{"compound": "amorphous SnO2", "system": "reaction Sn-O + HCl → Sn-Cl + H-O of one molecule with one Sn-O bond, at one 1.97 Å bond picked for a low product, with the attacked Sn bonded to 5 O, and the leaving O to 2 Sn at an angle of 142° to the bond, before the molecule comes", "method": "r2SCAN+rVV10", "remark": "a learned potential made the glass", "attacked-Sn Bader charge [e]": 2.50, "atoms-in-molecules (AIM) net charge of the leaving oxygen [e]": -1.26}